Calculated properties

orthorhombic B5Ir11Zn6 in Pmm2, No. 25; r²SCAN; volumetric mass density: 15.56 g/cm3; decomposition energy (negative if stable): -9 meV/atom; cohesive energy (E_coh): 5.66 eV atom⁻¹; electronic DOS g(EF): 0.25 per eV per atom
tetragonal La3N4P2Ta2 in I4/mmm, No. 139; r²SCAN; magnetization M: 0.0 μB per atom